Calculated properties

With HSE06 (relaxed in HSE06), we obtain for an O vacancy in amorphous InGaZnO4 (168-atom sample no. 8) (remark: a learned potential made the glass; not checked against measurements; corrected for the glass's own relaxation; a lower path may be missing) a percolation threshold energy for long-range hopping above the most stable site, charge state +2 of 1.52 eV.